Calculations on B2 C1 Co2 Gd1 (space group I4/mmm) with r2SCAN yield a shear modulus of 85.8 GPa, a Young's modulus of 223 GPa, a Poisson ratio of 0.30, a density of 7.85 g/cm³, a hydrostatic bulk modulus of 185 GPa and a universal anisotropy index of 0.53.

Calculations on Cl1 F1 H1 Rb3 (space group P2_1/m) with r2SCAN+rVV10 yield an electrons per atom (filled shells, F 2p) of 5.9 and a band centre from the valence band top (filled shells, F 2p) of -2.74 eV.

Calculations on Co1 Fe1 O12 Sb4 (space group Cmmm) with r2SCAN+U yield a hole mass (along c) of 34 m_e.

With r2SCAN, we obtain for Fe1 Ga4 Sr1 (space group Pmma) a mean Bader charge (Sr) of 1.33 e, a mean Bader charge (Fe) of -0.30 e and a mean Bader charge (Ga) of -0.26 e.